Relaxed structures from a DFT study of Si on As's site at the As core of the perfect 60° dislocation in GaAs (F-43m)

They can include metastable forms and reference structures, such as a clean host or a free molecule. Learned potentials proposed many of the starting structures, and made any amorphous part.

The defect in the dipole's cell (As287Ga288Si, charge -1), relaxed in r2SCAN:
576
Lattice="18.9511 -19.7375 -0.8986 22.6495 19.7375 0.508 0 0 16.0337" pbc="T T T"
As 24.817 -0.43 -0.219
As 23.014 -3.706 0.013
Ga 18.344 -2.877 0.001
Ga 25.322 -2.868 0.014
Ga 23.181 -6.169 0.141
As 16.105 -3.747 0.088
Ga 11.598 -3.011 0.102
As 20.645 -16.858 0.203
Ga 23.018 -16.019 0.208
As 23.188 -13.554 0.234
As 25.605 -10.268 0.234
Ga 20.927 -9.45 0.217
As 20.873 -6.99 0.158
As 27.957 -6.913 0.21
Ga 16.268 -6.193 0.213
As 30.343 -3.432 0.184
Ga 16.125 -16.043 0.259
As 16.28 -13.59 0.317
Ga 25.549 -12.755 0.262
Ga 18.58 -12.741 0.258
As 18.624 -10.285 0.257
Ga 27.951 -9.427 0.282
Ga 30.301 -5.979 0.286
Ga 14.077 -9.514 0.378
As 14.028 -7.096 0.378
As 11.787 -10.302 0.502
Ga 32.88 -2.737 0.5
Ga 9.474 -6.359 0.596
As 7.163 -7.047 0.707
As 9.461 -3.964 0.699
As 40.437 -0.437 0.657
As 33.522 -0.318 0.723
Ga 35.925 0.439 0.676
As 36.468 2.864 0.829
Ga 5.171 -2.85 0.87
Ga 1.2 0.444 1.047
Ga 32.134 3.958 1.006
Ga 34.442 7.029 0.954
As 5.75 -0.431 1.062
Ga 8.172 0.396 1.123
As 8.832 2.788 1.148
As 32.129 6.349 1.059
As 29.897 3.108 1.161
Ga 27.562 7.077 1.249
Ga 29.814 10.278 1.156
Ga 11.367 3.523 1.347
As 11.317 6.047 1.284
As 13.662 9.462 1.291
As 27.522 9.498 1.259
Ga 25.33 13.592 1.339
Ga 25.451 3.742 1.417
As 18.411 6.16 1.426
As 25.314 6.189 1.359
Ga 13.662 6.949 1.356
Ga 20.717 6.987 1.416
As 20.673 9.448 1.385
Ga 16.007 10.284 1.363
Ga 22.976 10.284 1.356
As 23.029 12.741 1.381
As 16.068 12.767 1.362
Ga 18.427 13.562 1.402
As 25.505 16.046 1.416
As 16.263 2.856 1.502
As 23.214 2.863 1.518
Ga 18.569 3.697 1.518
As 18.628 16.024 1.458
Ga 20.998 16.865 1.467
As 14.387 -0.505 1.582
Ga 16.642 0.407 1.671
Ga 23.621 0.423 1.747
As 21.365 -0.437 1.77
As 28.269 -0.355 1.783
As 19.518 -3.713 2.026
Ga 14.896 -2.915 2.045
Ga 21.796 -2.878 1.989
Ga 30.279 0.883 2.039
As 26.604 -3.652 2.06
Ga 28.953 -2.762 2.124
As 17.205 -16.888 2.249
Ga 19.536 -16.023 2.216
Ga 22.039 -12.731 2.239
As 22.092 -10.266 2.224
Ga 24.423 -9.449 2.229
As 17.419 -7.009 2.218
As 24.388 -6.974 2.162
Ga 19.698 -6.168 2.154
Ga 26.715 -6.129 2.19
As 12.676 -3.773 2.215
As 19.711 -13.564 2.255
Ga 15.182 -12.747 2.336
As 29.119 -10.301 2.309
Ga 17.483 -9.458 2.265
As 31.479 -6.878 2.32
Ga 12.842 -6.206 2.338
As 15.207 -10.314 2.364
Ga 10.638 -9.516 2.521
Ga 33.857 -6.114 2.462
As 34.025 -3.636 2.509
As 10.608 -7.111 2.575
Ga 36.457 -2.863 2.571
Ga 6.078 -6.207 2.741
As 36.988 -0.434 2.67
Ga 39.363 0.415 2.671
As 6.171 -3.773 2.84
Ga 8.473 -3.09 2.77
Ga 32.573 0.716 2.766
Ga 35.46 3.777 2.854
As 35.54 6.202 2.936
As 2.294 -0.413 3.036
As 33.17 3.076 2.978
As 9.089 -0.729 3.09
Ga 4.673 0.44 3.068
As 5.209 2.869 3.104
Ga 30.995 7.114 3.086
As 30.965 9.519 3.138
Ga 7.649 3.637 3.157
Ga 28.765 3.905 3.181
As 7.761 6.124 3.174
As 28.716 6.316 3.236
Ga 10.136 6.918 3.268
Ga 12.491 10.336 3.277
Ga 26.395 10.309 3.28
As 26.429 12.746 3.324
As 12.684 2.735 3.37
As 26.599 2.916 3.426
As 14.885 6.139 3.383
As 21.885 6.162 3.424
Ga 17.214 6.978 3.418
Ga 24.164 7.008 3.368
As 17.185 9.451 3.375
As 24.115 9.458 3.351
Ga 19.513 10.269 3.39
As 19.576 12.733 3.402
Ga 21.903 13.567 3.396
Ga 24.435 16.893 3.437
Ga 13.174 0.278 3.518
As 19.769 2.862 3.544
Ga 15.001 3.661 3.468
Ga 22.045 3.705 3.508
As 22.104 16.024 3.459
As 17.87 -0.435 3.726
Ga 20.142 0.414 3.725
Ga 27.045 0.498 3.739
As 24.817 -0.427 3.791
As 23.013 -3.704 4.021
Ga 18.314 -2.87 3.994
Ga 25.321 -2.865 4.022
Ga 23.18 -6.166 4.149
As 16.07 -3.739 4.07
As 20.65 -16.86 4.21
Ga 23.025 -16.025 4.213
As 23.191 -13.559 4.242
As 25.607 -10.274 4.244
Ga 20.927 -9.448 4.224
As 20.872 -6.988 4.165
As 27.957 -6.915 4.22
Ga 16.253 -6.183 4.212
As 30.342 -3.432 4.193
Ga 16.125 -16.044 4.265
As 16.282 -13.592 4.321
Ga 25.553 -12.763 4.274
Ga 18.579 -12.738 4.264
As 18.624 -10.282 4.263
Ga 27.951 -9.429 4.295
As 13.99 -7.034 4.33
Ga 30.3 -5.98 4.296
Ga 11.654 -3.028 4.331
Ga 14.058 -9.466 4.357
As 11.163 -0.654 4.41
As 11.781 -10.286 4.503
Ga 32.877 -2.738 4.508
Ga 9.47 -6.363 4.613
As 7.162 -7.048 4.724
As 9.479 -3.978 4.737
As 40.449 -0.439 4.663
As 33.52 -0.319 4.73
Ga 35.922 0.439 4.681
As 36.467 2.863 4.836
Ga 5.179 -2.857 4.875
Ga 1.219 0.441 5.049
Ga 32.135 3.963 5.013
Ga 34.442 7.041 4.958
As 5.74 -0.444 5.073
Ga 8.165 0.343 5.085
As 32.13 6.355 5.065
As 8.833 2.752 5.158
As 29.898 3.112 5.169
Ga 29.814 10.28 5.166
Ga 11.362 3.472 5.33
As 11.319 6.016 5.288
Ga 27.562 7.078 5.258
As 13.66 9.455 5.301
As 27.523 9.498 5.268
Ga 25.334 13.591 5.346
Ga 25.449 3.742 5.426
As 18.409 6.158 5.435
As 25.314 6.189 5.367
Ga 13.654 6.939 5.364
Ga 20.715 6.986 5.424
As 20.673 9.447 5.393
Ga 16.005 10.279 5.371
Ga 22.976 10.283 5.364
As 23.032 12.74 5.389
As 16.067 12.764 5.37
Ga 18.426 13.561 5.41
As 25.512 16.043 5.422
As 16.258 2.846 5.509
As 23.211 2.862 5.526
Ga 18.561 3.694 5.526
As 18.63 16.022 5.467
Ga 21.002 16.865 5.474
As 14.445 -0.523 5.631
Ga 16.68 0.4 5.705
As 21.345 -0.436 5.77
As 28.273 -0.354 5.79
Ga 23.607 0.421 5.75
As 19.504 -3.71 6.02
Ga 21.784 -2.876 5.991
Ga 30.281 0.886 6.045
As 26.605 -3.65 6.067
Ga 14.931 -2.923 6.076
Ga 28.954 -2.761 6.133
Ga 19.535 -16.021 6.219
Ga 22.037 -12.729 6.243
As 22.092 -10.265 6.23
Ga 24.422 -9.447 6.234
As 17.41 -7.006 6.216
As 24.388 -6.973 6.168
Ga 19.691 -6.165 6.155
Ga 26.715 -6.127 6.198
As 17.206 -16.891 6.253
As 19.71 -13.563 6.259
Ga 15.179 -12.736 6.33
As 15.197 -10.299 6.341
As 29.119 -10.315 6.317
Ga 17.478 -9.455 6.268
As 31.477 -6.883 6.329
As 12.751 -3.869 6.326
Ga 12.87 -6.281 6.374
Ga 10.636 -9.524 6.534
Ga 33.855 -6.117 6.47
As 34.021 -3.638 6.515
As 10.611 -7.124 6.588
Ga 36.452 -2.864 6.575
As 36.984 -0.435 6.673
Ga 39.356 0.414 6.669
Ga 6.075 -6.207 6.755
Ga 8.467 -3.087 6.795
Ga 32.575 0.717 6.773
As 6.166 -3.774 6.856
Ga 35.461 3.78 6.859
As 35.538 6.206 6.938
As 33.171 3.077 6.984
As 9.069 -0.725 7.145
As 2.295 -0.414 7.05
Ga 4.679 0.434 7.079
As 5.207 2.863 7.115
Ga 30.994 7.111 7.094
As 30.964 9.514 7.147
Ga 7.65 3.613 7.161
Ga 28.764 3.904 7.188
As 7.762 6.106 7.184
As 28.715 6.314 7.244
Ga 10.139 6.895 7.272
Ga 12.488 10.329 7.285
Ga 26.394 10.307 7.289
As 26.427 12.744 7.334
As 12.674 2.714 7.375
As 26.599 2.914 7.433
As 14.88 6.127 7.391
As 21.883 6.161 7.433
Ga 17.209 6.971 7.426
Ga 24.163 7.007 7.376
As 17.182 9.446 7.383
As 24.114 9.457 7.36
Ga 19.511 10.266 7.398
As 19.575 12.731 7.41
Ga 21.903 13.566 7.403
Ga 24.442 16.892 7.444
Ga 13.153 0.258 7.531
Ga 14.993 3.646 7.474
Ga 22.042 3.704 7.517
As 22.107 16.024 7.467
As 19.766 2.86 7.552
Ga 20.151 0.414 7.744
Ga 27.043 0.496 7.742
As 17.884 -0.441 7.758
As 24.815 -0.428 7.792
As 23.009 -3.705 8.022
Ga 18.335 -2.877 8.011
Ga 25.318 -2.866 8.027
As 16.096 -3.748 8.097
As 20.642 -16.858 8.214
Ga 23.015 -16.016 8.215
As 23.186 -13.553 8.246
As 25.605 -10.272 8.248
Ga 20.925 -9.449 8.229
As 20.87 -6.988 8.167
As 27.957 -6.916 8.226
Ga 16.266 -6.193 8.226
Ga 23.178 -6.167 8.154
As 30.343 -3.433 8.2
Ga 16.125 -16.043 8.267
As 16.28 -13.59 8.317
Ga 25.549 -12.76 8.274
Ga 18.579 -12.74 8.269
As 18.622 -10.283 8.266
Ga 27.951 -9.431 8.298
As 14.023 -7.096 8.347
Ga 30.3 -5.98 8.303
Ga 14.074 -9.514 8.367
Ga 11.65 -3.06 8.359
As 11.784 -10.299 8.512
Ga 32.878 -2.737 8.516
As 11.158 -0.689 8.455
Ga 9.472 -6.38 8.626
As 7.16 -7.056 8.733
As 40.428 -0.438 8.664
As 33.522 -0.318 8.737
Ga 35.926 0.44 8.689
As 9.473 -3.995 8.754
As 36.468 2.865 8.841
Ga 5.175 -2.858 8.89
Ga 1.185 0.447 9.043
Ga 32.134 3.957 9.021
Ga 34.441 7.031 8.966
As 5.727 -0.445 9.103
Ga 8.165 0.327 9.148
As 32.129 6.349 9.073
As 8.822 2.74 9.184
As 29.897 3.107 9.176
Ga 29.813 10.272 9.175
Ga 11.35 3.444 9.339
As 11.318 5.998 9.3
Ga 27.561 7.075 9.266
As 13.658 9.448 9.309
As 27.52 9.495 9.277
Ga 25.45 3.741 9.433
As 18.405 6.15 9.443
As 25.313 6.187 9.375
Ga 13.651 6.929 9.371
Ga 20.712 6.982 9.433
As 20.67 9.443 9.401
Ga 16.002 10.275 9.379
Ga 22.973 10.28 9.372
As 23.028 12.737 9.398
As 16.064 12.76 9.378
Ga 18.422 13.558 9.416
Ga 25.33 13.588 9.355
As 25.508 16.04 9.434
As 16.251 2.834 9.519
As 23.213 2.862 9.534
Ga 18.557 3.686 9.535
As 18.623 16.021 9.472
Ga 20.991 16.863 9.476
As 14.411 -0.538 9.682
Ga 16.661 0.386 9.724
As 21.363 -0.438 9.779
As 28.269 -0.356 9.796
Ga 23.62 0.421 9.758
As 19.521 -3.715 10.033
Ga 21.798 -2.879 10.001
As 26.602 -3.652 10.073
Ga 14.948 -2.933 10.098
Ga 28.953 -2.763 10.139
Ga 30.28 0.881 10.05
Ga 19.533 -16.022 10.228
As 22.089 -10.265 10.237
Ga 24.42 -9.448 10.24
As 17.423 -7.015 10.228
As 24.385 -6.973 10.175
Ga 19.701 -6.17 10.166
Ga 26.714 -6.129 10.204
As 17.202 -16.885 10.262
As 19.708 -13.563 10.268
Ga 15.186 -12.76 10.339
Ga 22.035 -12.73 10.252
As 29.118 -10.311 10.321
Ga 17.485 -9.465 10.277
As 31.478 -6.882 10.336
As 12.79 -3.945 10.299
As 15.212 -10.331 10.352
Ga 12.884 -6.351 10.37
Ga 10.636 -9.544 10.543
Ga 33.855 -6.116 10.477
As 34.023 -3.637 10.524
As 10.61 -7.145 10.6
Ga 36.454 -2.863 10.585
As 36.986 -0.433 10.684
Ga 39.36 0.418 10.683
Ga 6.074 -6.216 10.763
Ga 8.473 -3.114 10.817
Ga 32.574 0.714 10.78
As 6.166 -3.781 10.868
Ga 35.461 3.775 10.868
As 35.54 6.199 10.948
As 2.241 -0.412 11.043
As 33.17 3.073 10.992
Ga 4.593 0.457 11.054
As 5.189 2.872 11.115
Ga 30.992 7.101 11.102
Ga 7.634 3.633 11.167
Ga 28.764 3.899 11.196
As 7.754 6.12 11.187
As 30.962 9.503 11.155
As 9.045 -0.751 11.253
As 28.713 6.308 11.252
Ga 10.133 6.902 11.271
Ga 12.488 10.331 11.291
Ga 26.392 10.304 11.297
As 26.424 12.741 11.343
As 12.663 2.703 11.412
As 26.598 2.911 11.442
As 14.876 6.121 11.4
As 21.884 6.16 11.44
Ga 17.207 6.966 11.435
Ga 24.163 7.006 11.383
As 17.179 9.442 11.391
As 24.112 9.456 11.368
Ga 19.507 10.263 11.406
As 19.569 12.728 11.417
Ga 21.895 13.563 11.41
Ga 24.415 16.89 11.442
Ga 14.996 3.639 11.489
Ga 22.045 3.704 11.524
As 22.088 16.021 11.471
As 19.77 2.859 11.56
Ga 13.282 0.299 11.673
Ga 20.168 0.414 11.747
As 17.907 -0.444 11.757
As 24.818 -0.43 11.804
Ga 27.045 0.494 11.752
As 23.014 -3.706 12.035
Ga 18.351 -2.879 12.02
Ga 25.322 -2.868 12.037
As 16.116 -3.757 12.106
As 20.642 -16.857 12.226
Ga 23.015 -16.019 12.227
Ga 20.926 -9.45 12.241
As 20.872 -6.99 12.181
As 27.956 -6.914 12.233
Ga 16.275 -6.206 12.235
Ga 23.18 -6.168 12.164
As 30.342 -3.432 12.208
Ga 16.125 -16.043 12.283
As 16.279 -13.59 12.338
As 23.185 -13.554 12.257
Ga 25.547 -12.755 12.283
Ga 18.579 -12.742 12.281
As 18.622 -10.285 12.28
As 25.603 -10.268 12.256
Ga 27.95 -9.429 12.304
As 14.044 -7.136 12.346
Ga 30.3 -5.98 12.31
Ga 14.086 -9.547 12.372
Ga 11.709 -3.305 12.357
As 11.284 -0.913 12.446
As 11.787 -10.308 12.523
Ga 32.879 -2.737 12.524
Ga 9.464 -6.418 12.641
As 7.15 -7.074 12.742
As 40.434 -0.436 12.681
As 33.521 -0.318 12.747
Ga 35.924 0.439 12.699
As 9.46 -4.035 12.776
Ga 5.136 -2.857 12.876
As 36.467 2.864 12.853
Ga 32.134 3.954 13.03
Ga 34.441 7.024 12.976
As 5.615 -0.426 13.058
Ga 1.197 0.446 13.07
Ga 7.974 0.369 13.12
As 32.128 6.345 13.082
As 8.786 2.743 13.177
As 29.897 3.105 13.186
Ga 29.807 10.256 13.183
As 11.31 6.019 13.303
Ga 27.558 7.068 13.274
As 13.658 9.453 13.315
As 27.514 9.487 13.285
Ga 11.337 3.479 13.362
Ga 25.449 3.738 13.441
As 25.311 6.184 13.383
Ga 13.653 6.937 13.379
Ga 20.716 6.985 13.44
As 20.67 9.445 13.409
Ga 16.004 10.278 13.387
Ga 22.972 10.281 13.38
As 23.022 12.737 13.404
As 16.065 12.763 13.386
Ga 18.424 13.56 13.426
Ga 25.321 13.587 13.36
As 25.48 16.04 13.431
As 16.265 2.841 13.53
As 23.212 2.86 13.542
Ga 18.567 3.694 13.542
As 18.41 6.157 13.452
As 18.625 16.022 13.482
Ga 20.995 16.866 13.49
As 14.494 -0.509 13.743
Ga 16.733 0.4 13.733
As 21.361 -0.438 13.792
As 28.27 -0.357 13.807
Ga 23.619 0.42 13.769
As 19.522 -3.715 14.049
Ga 21.799 -2.879 14.014
As 26.604 -3.652 14.084
Ga 14.961 -2.939 14.092
Ga 28.954 -2.764 14.148
Ga 30.28 0.881 14.064
Ga 19.534 -16.022 14.241
As 22.091 -10.265 14.248
As 17.421 -7.015 14.244
As 24.387 -6.973 14.186
Ga 19.7 -6.17 14.178
Ga 26.715 -6.129 14.213
As 17.203 -16.887 14.275
As 19.709 -13.563 14.279
Ga 22.037 -12.73 14.263
As 29.118 -10.304 14.33
Ga 17.483 -9.464 14.291
Ga 24.421 -9.447 14.251
As 31.478 -6.879 14.344
As 12.853 -4.043 14.326
Ga 15.183 -12.748 14.36
As 15.204 -10.315 14.384
Ga 12.918 -6.427 14.381
Ga 33.856 -6.115 14.486
As 34.023 -3.636 14.533
Ga 10.634 -9.551 14.555
As 10.621 -7.154 14.61
Ga 36.455 -2.863 14.595
As 36.985 -0.434 14.694
Ga 39.358 0.417 14.696
Ga 6.054 -6.229 14.765
Ga 8.382 -3.108 14.796
Ga 32.575 0.715 14.792
As 6.101 -3.797 14.855
Si 11.169 -0.894 14.94
Ga 35.461 3.775 14.879
As 33.17 3.075 15.003
As 35.54 6.2 14.96
As 8.851 -0.701 15.099
As 2.273 -0.412 15.071
Ga 4.642 0.451 15.108
As 5.196 2.874 15.131
Ga 30.991 7.099 15.112
Ga 7.633 3.641 15.171
Ga 28.763 3.899 15.205
As 7.755 6.126 15.197
As 30.96 9.5 15.165
As 28.712 6.308 15.262
Ga 10.132 6.913 15.282
Ga 12.489 10.334 15.299
Ga 26.387 10.299 15.305
As 26.41 12.733 15.348
As 12.683 2.801 15.418
As 14.89 6.15 15.406
As 21.884 6.16 15.449
Ga 17.219 6.984 15.443
Ga 24.162 7.004 15.393
As 17.186 9.456 15.4
As 24.109 9.453 15.376
Ga 19.514 10.271 15.415
As 19.575 12.734 15.427
Ga 21.901 13.568 15.421
As 26.597 2.911 15.451
Ga 15.022 3.676 15.499
Ga 22.047 3.705 15.533
As 22.099 16.025 15.484
Ga 24.429 16.893 15.463
Ga 13.097 0.372 15.581
As 19.772 2.862 15.569
As 17.913 -0.44 15.781
Ga 20.172 0.418 15.765
Ga 27.045 0.494 15.762
